Computed values

We ran PBEsol ΔSCF on r²SCAN+rVV10 geometries on a surface Cu atom (bonded to 2 H and O, and to B of the adsorbate; 0.5 Å below the adsorbate-free surface's top heavy atom) beside reacted B2H6 (rearranged) on bare Cu2O(111) (coverage 0.81 per nm²) (remark: its lab check passed, but had no case like this; another termination may be more stable; the surface is metastable, as it has a lower form; includes a rearrangement of the slab; other products may be lower; less sure for a transition metal in a compound) and found that its XPS chemical shift of Cu 2p3/2 from the substrate component is 0.50 eV.